First-principles data

Compound & Case & Theory & Remark & Result \\
\hline
reaction Mo(CH2CHCH2)Cp(CO)2* → Mo(CH2CHCH2)Cp(CO)* + CO* on Mo(321) & - & RPBE//rev-vdW-DF2 & - & saddle-point energy with respect to the gaseous reactant -1.98 eV \\
elementary step *HCOOH → *HCOO + *H on Rh(211) in the presence of 1.7 adsorbed MeCp per nm² & 1.78 nm² cell & r²SCAN+rVV10//rev-vdW-DF2 & the same calculation in rev-vdW-DF2 missed its lab check on clean surfaces' barriers; the layer has a lower arrangement that the search missed; any barrier to entering the layer is left out; the slab's lower magnetic state isn't used & saddle-point energy with respect to the gaseous reactant -0.96 eV \\
reaction Ru(C2H5)Cp(CO)2* → Ru(C2H5)Cp(CO)* + CO* on Ru(0001) precovered with 5.0 C2H5 per nm² & 1.59 nm² cell & optB88-vdW//rev-vdW-DF2 & the same calculation in rev-vdW-DF2 missed its lab check on clean surfaces' barriers; the layer rearranges into a higher form than its reference, and a lower one may exist; the search may have missed a lower arrangement of the layer; any barrier to entering the layer is left out & saddle-point energy with respect to the gaseous reactant -0.65 eV \\
the reaction Ir(C2H4)2(Cp)* → Ir(C2H4)(Cp)* + C2H4* on Ir(211) precovered with 1.6 (Cp) per nm² & 1.82 nm² cell & optB88-vdW//rev-vdW-DF2 & the same calculation in rev-vdW-DF2 missed its lab check on clean surfaces' barriers & saddle-point energy with respect to the gaseous reactant -2.25 eV \\
surface step Mo(PF₃)₆* → Mo(PF₃)₅* + PF₃* on Si-terminated tetragonal MoSi₂(112) with a preadsorbed N(CH₃)₂ coverage of 1.2 nm⁻² & 1.65 nm² cell & RPBE//rev-vdW-DF2 & - & saddle-point energy with respect to the gaseous reactant 1.93 eV; ETS(covered) − ETS(clean), both relative to the gas phase -0.04 eV \\